Calculated properties

formula  case  functional  remark  transition-state energy relative to that on the clean surface, both referenced to the gas phase [eV]
surface reaction MoOCl4(ads) + Al(ads) → MoOCl3(ads) + AlCl(ads) on Mo(321) bearing 5.4 preadsorbed Al per nm²  lateral cell area: 1.11 nm²  r2SCAN+rVV10//rev-vdW-DF2  the same calculation in rev-vdW-DF2 missed its lab check on clean surfaces' barriers; the clean surface's value is doubtful; only an estimate, as no saddle converged  2.79
the reaction Ru(Me-amd)2(CO)2* → Ru(CH3NC(CH3)NCH2)(Me-amd)(CO)2* + H* on Ru(0001) precovered with 7.5 O per nm²  1.59 nm² cell, Me-amd: N,N'-dimethylacetamidinate  optB88-vdW//rev-vdW-DF2  the same calculation in rev-vdW-DF2 missed its lab check on clean surfaces' barriers; the clean surface was searched harder than the layer  1.21
reaction Rh(C2H4)2(acac)* → Rh(CH3C(O)CHC(CH2)O)(C2H4)2* + H* on Rh(211) precovered with 7.9 NH per nm²  1.78 nm² cell, acac: acetylacetonate  optB88-vdW//rev-vdW-DF2  the same calculation in rev-vdW-DF2 missed its lab check on clean surfaces' barriers; it binds differently on the clean surface  2.19
reaction Ir(MeCp)(cod)* → Ir(cyclo[CCH2CH2CHCHCH2CH2CH])(MeCp)* + H* on Ir(111) precovered with 3.7 N per nm²  1.61 nm² cell, cod: 1,5-cyclooctadiene  rev-vdW-DF2  this method missed its lab check on clean surfaces' barriers; the clean surface's cell may differ in width; the clean surface's value is doubtful  0.30
MoO2* → MoO* + O* step on Mo3Si(110) with Si termination and 11.8 O per nm² preadsorbed  lateral cell area: 1.35 nm²  r2SCAN+rVV10//rev-vdW-DF2  the same calculation in rev-vdW-DF2 missed its lab check on clean surfaces' barriers; the layer has a lower arrangement that the search missed; the surface itself rearranges; the layer rearranges into a higher form than its reference, and a lower one may exist  0.27
reaction AlH3(N(CH3)3)* → AlH2(N(CH3)3)* + H* on Al-terminated RuAl(100) precovered with 3.1 (Cp) per nm²  lateral cell area: 1.61 nm²  rev-vdW-DF2  this method missed its lab check on clean surfaces' barriers; the clean surface's cell may differ in width  1.21